Calculated properties

| compound | system | theory | remark | result |
|---|---|---|---|---|
| O-deficient orthorhombic Pca2_1 ZrO2 with uncompensated vacancies on 4.69% of the O sites | cell and ions relaxed to zero stress, Zr32O61 cell, single-domain state, 1 along the long axis, 3 along P measured from the fluorite phase | LDA | not checked against measurements | piezoelectric constant d33 -7.3 pm/V; piezoelectric constant d31 0.6 pm/V; piezoelectric constant d32 -2.5 pm/V; piezoelectric constant d15 -1.8 pm/V; piezoelectric constant d24 8.6 pm/V; piezoelectric constant d33,f of a clamped film (along c) -7.97 pm/V |
| wurtzite AlN containing 8.33 at.% erbium relative to total cations | stress-free, Al44Er4N48 SQS supercell, one configuration, monodomain | HSE06 | the same calculation in r2SCAN+rVV10 missed its lab check | piezoelectric constant d33 7.4 pm/V; piezoelectric constant d31 -3.0 pm/V; piezoelectric constant d15 -2.9 pm/V; piezoelectric constant d33,f of a clamped film (along c) 5.25 pm/V |
| Pca2₁ Hf0.5Zr0.5O2 with 6.25% Ga on cation sites, compensated by vacancies on 1.56% of O sites | σ = 0, Hf15Zr15Ga2O63 SQS (one configuration), monodomain, direction 1 = longest axis, direction 3 = +P defined from the fluorite structure | r²SCAN | not checked against measurements | piezoelectric constant d33 -1.0 pm/V; piezoelectric constant d31 -4.8 pm/V; piezoelectric constant d32 -2.5 pm/V; piezoelectric constant d15 -4.9 pm/V; piezoelectric constant d24 12.0 pm/V; piezoelectric constant d33,f of a clamped film (along c) -2.96 pm/V |
| wurtzite Al0.75Sc0.25N containing 12.5 at.% yttrium relative to total cations | stress-free, Al30Sc12Y6N48 SQS supercell, one configuration, monodomain | r²SCAN | the same calculation in r2SCAN+rVV10 missed its lab check | piezoelectric constant d33 22.5 pm/V; piezoelectric constant d31 -8.5 pm/V; piezoelectric constant d15 -2.8 pm/V; piezoelectric constant d33,f of a clamped film (along c) 12.11 pm/V |
| wurtzite AlN containing 16.7 at.% neodymium relative to total cations | stress-free, Al40Nd8N48 SQS supercell, one configuration, monodomain | HSE06 | the same calculation in r2SCAN+rVV10 missed its lab check | piezoelectric constant d33 6.7 pm/V; piezoelectric constant d31 -3.2 pm/V; piezoelectric constant d15 -5.4 pm/V; piezoelectric constant d33,f of a clamped film (along c) 4.46 pm/V |
| polar orthorhombic (Pca21) HfO2 with Al on 12.5% of the cation sites, Ti on 6.25% of the cation sites and compensating vacancies on 3.12% of the O sites | stress-free, one quasi-random Hf26Al4Ti2O62 cell, single domain, axis 1 the long one and 3 along the polarization as counted from fluorite | HSE06 | not checked against measurements; the polar phase is strongly distorted; uncertain, as one strain is very soft | piezoelectric constant d33 -5.6 pm/V; piezoelectric constant d31 -10.7 pm/V; piezoelectric constant d32 1.0 pm/V; piezoelectric constant d15 -24.5 pm/V; piezoelectric constant d24 12.6 pm/V |
| polar orthorhombic (Pca21) ZrO2 with Er on 12.5% of the cation sites and compensating vacancies on 3.12% of the O sites | stress-free, one quasi-random Zr28Er4O62 cell, single domain, axis 1 the long one and 3 along the polarization as counted from fluorite | PBEsol | not checked against measurements; a more distorted form of the stress-free polar phase is lower | piezoelectric constant d33 -1.9 pm/V; piezoelectric constant d31 0.8 pm/V; piezoelectric constant d32 -3.0 pm/V; piezoelectric constant d15 0.1 pm/V; piezoelectric constant d24 11.8 pm/V; piezoelectric constant d33,f of a clamped film (along c) -2.74 pm/V |
| wurtzite Al0.75Sc0.25N with Zn on 2.08% of the cation sites and Zr on 2.08% of the cation sites | stress-free, one quasi-random Al34Sc12ZrZnN48 cell, single domain | r2SCAN+rVV10 | this method missed its lab check | piezoelectric constant d33 15.0 pm/V; piezoelectric constant d31 -5.6 pm/V; piezoelectric constant d15 -2.8 pm/V; piezoelectric constant d33,f of a clamped film (along c) 9.06 pm/V |
| polar orthorhombic (Pca21) Hf0.5Zr0.5O2 with Fe on 12.5% of the cation sites and compensating vacancies on 3.12% of the O sites | stress-free, one quasi-random Hf14Zr14Fe4O62 cell, single domain, axis 1 the long one and 3 along the polarization as counted from fluorite | r²SCAN | not checked against measurements | piezoelectric constant d33 -2.0 pm/V; piezoelectric constant d31 -5.1 pm/V; piezoelectric constant d32 -2.3 pm/V; piezoelectric constant d15 -4.1 pm/V; piezoelectric constant d24 5.7 pm/V; piezoelectric constant d33,f of a clamped film (along c) -3.93 pm/V |
| Al- and V-codoped o-HfO2 (Pca2₁), Al at 6.25% and V at 6.25% of the cation sublattice | σ = 0, Hf28Al2V2O64 SQS (one configuration), monodomain, direction 1 = longest axis, direction 3 = +P defined from the fluorite structure | PBEsol | not checked against measurements; uncertain, as one strain is very soft | piezoelectric constant d33 -2.8 pm/V; piezoelectric constant d31 -8.7 pm/V; piezoelectric constant d32 -0.5 pm/V; piezoelectric constant d15 -15.0 pm/V; piezoelectric constant d24 10.6 pm/V |
| wurtzite-type GaN containing Zr at 18.8% of cation sites and charge-balancing cation vacancies at 6.25% of cation sites | stress-free, Ga36Zr9N48 SQS supercell, one configuration, monodomain | LDA | the same calculation in r2SCAN+rVV10 missed its lab check | piezoelectric constant d33 4.0 pm/V; piezoelectric constant d31 -1.7 pm/V; piezoelectric constant d15 -5.7 pm/V; piezoelectric constant d33,f of a clamped film (along c) 2.84 pm/V |
| wurtzite Zn0.67Mg0.33O with Ga on 12.5% of the cation sites and compensating vacancies on 6.25% of the cation sites | stress-free, one quasi-random Zn23Mg16Ga6O48 cell, single domain | LDA | the same calculation in r2SCAN+rVV10 missed its lab check | piezoelectric constant d33 29.7 pm/V; piezoelectric constant d31 -12.0 pm/V; piezoelectric constant d15 -10.6 pm/V; piezoelectric constant d33,f of a clamped film (along c) 12.83 pm/V |
| zinc- and hafnium-codoped wurtzite AlN, with 12.5% and 12.5% of cation sites occupied, respectively | stress-free, Al36Zn6Hf6N48 SQS supercell, one configuration, monodomain | PBEsol | the same calculation in r2SCAN+rVV10 missed its lab check | piezoelectric constant d33 14.6 pm/V; piezoelectric constant d31 -5.5 pm/V; piezoelectric constant d15 -3.3 pm/V; piezoelectric constant d33,f of a clamped film (along c) 9.25 pm/V |
| wurtzite ZnO with Mg on 66.7% of the cation sites | stress-free, one quasi-random Mg32Zn16O48 cell, single domain | PBEsol | the same calculation in r2SCAN+rVV10 missed its lab check | piezoelectric constant d33 21.8 pm/V; piezoelectric constant d31 -9.3 pm/V; piezoelectric constant d15 -9.1 pm/V; piezoelectric constant d33,f of a clamped film (along c) 10.29 pm/V |
| Pca2₁ Hf0.5Zr0.5O2 with 12.5% Y on cation sites, compensated by vacancies on 3.12% of O sites | σ = 0, Hf14Zr14Y4O62 SQS (one configuration), monodomain, direction 1 = longest axis, direction 3 = +P defined from the fluorite structure | r2SCAN+rVV10 | not checked against measurements; functionals disagree widely | piezoelectric constant d33 -1.2 pm/V; piezoelectric constant d33,f of a clamped film (along c) -1.68 pm/V |
| polar o-HfO2 with 6.25% of the cations replaced by Al, placed by filling adjacent cation planes normal to its b axis in turn, and 1.56% of the O sites vacant for compensation | cell and ions relaxed to zero stress, Hf30Al2O63 cell, single-domain state, 1 along the long axis, 3 along P measured from the fluorite phase | r2SCAN+rVV10 | not checked against measurements | piezoelectric constant d33 -2.6 pm/V; piezoelectric constant d31 -5.5 pm/V; piezoelectric constant d32 -1.2 pm/V; piezoelectric constant d15 -4.4 pm/V; piezoelectric constant d24 7.5 pm/V; piezoelectric constant d33,f of a clamped film (along c) -4.19 pm/V |
| wurtzite-structure Al0.83Sc0.17N with 12.5% anion-site occupancy by oxygen and 4.17% charge-compensating metal-site vacancies | stress-free, Al38Sc8N42O6 SQS supercell, one configuration, monodomain | LDA | the same calculation in r2SCAN+rVV10 missed its lab check | piezoelectric constant d33 18.6 pm/V; piezoelectric constant d31 -7.3 pm/V; piezoelectric constant d15 -3.1 pm/V; piezoelectric constant d33,f of a clamped film (along c) 10.60 pm/V |
| wurtzite-type Zn0.67Mg0.33O containing Y at 12.5% of cation sites and charge-balancing cation vacancies at 6.25% of cation sites | stress-free, Zn23Mg16Y6O48 SQS supercell, one configuration, monodomain | r²SCAN | the same calculation in r2SCAN+rVV10 missed its lab check; uncertain, as one strain is very soft | piezoelectric constant d33 22.2 pm/V; piezoelectric constant d31 -9.8 pm/V; piezoelectric constant d15 -13.4 pm/V |
| wurtzite GaN containing 8.33 at.% ytterbium relative to total cations | stress-free, Ga44Yb4N48 SQS supercell, one configuration, monodomain | LDA | the same calculation in r2SCAN+rVV10 missed its lab check | piezoelectric constant d33 4.7 pm/V; piezoelectric constant d31 -2.2 pm/V; piezoelectric constant d15 -3.6 pm/V; piezoelectric constant d33,f of a clamped film (along c) 3.22 pm/V |
| polar orthorhombic (Pca2_1) ZrO2, Gd on 6.25% of cation sites, Si on 3.12% of cation sites, compensating O vacancies on 1.56% of O sites | σ = 0, Zr29Gd2SiO63 SQS (one configuration), monodomain, direction 1 = longest axis, direction 3 = +P defined from the fluorite structure | PBEsol | not checked against measurements; functionals disagree widely | piezoelectric constant d33 -0.6 pm/V; piezoelectric constant d33,f of a clamped film (along c) -1.28 pm/V |
| polar orthorhombic (Pca21) Hf0.5Zr0.5O2 with Ge on 3.12% of the cation sites and uncompensated vacancies on 1.56% of the O sites | stress-free, one quasi-random Zr16Hf15GeO63 cell, single domain, axis 1 the long one and 3 along the polarization as counted from fluorite | r²SCAN | not checked against measurements | piezoelectric constant d33 -2.2 pm/V; piezoelectric constant d31 -3.7 pm/V; piezoelectric constant d32 -2.6 pm/V; piezoelectric constant d15 -5.1 pm/V; piezoelectric constant d24 7.6 pm/V; piezoelectric constant d33,f of a clamped film (along c) -3.96 pm/V |
| polar Pca2₁ phase of HfO2 with 3.12 cat.% La and F on 1.56% of anion sites | σ = 0, Hf31LaO63F SQS (one configuration), monodomain, direction 1 = longest axis, direction 3 = +P defined from the fluorite structure | r²SCAN | not checked against measurements | piezoelectric constant d33 -1.8 pm/V; piezoelectric constant d31 -3.8 pm/V; piezoelectric constant d32 -1.5 pm/V; piezoelectric constant d15 -3.1 pm/V; piezoelectric constant d24 6.6 pm/V; piezoelectric constant d33,f of a clamped film (along c) -3.36 pm/V |
| indium- and lanthanum-codoped wurtzite AlN, with 8.33% and 8.33% of cation sites occupied, respectively | stress-free, Al40In4La4N48 SQS supercell, one configuration, monodomain | HSE06 | the same calculation in r2SCAN+rVV10 missed its lab check | piezoelectric constant d33 6.3 pm/V; piezoelectric constant d31 -2.7 pm/V; piezoelectric constant d15 -5.1 pm/V; piezoelectric constant d33,f of a clamped film (along c) 4.47 pm/V |
| wurtzite GaN with 50% Sc on the cation sublattice, the Sc atoms occupying only every other basal plane | Ga24Sc24N48 supercell, cell relaxed to zero stress, no domain walls | r²SCAN | the same calculation in r2SCAN+rVV10 missed its lab check | piezoelectric constant d33 12.9 pm/V; piezoelectric constant d31 -4.9 pm/V; piezoelectric constant d15 -4.8 pm/V; piezoelectric constant d33,f of a clamped film (along c) 7.25 pm/V |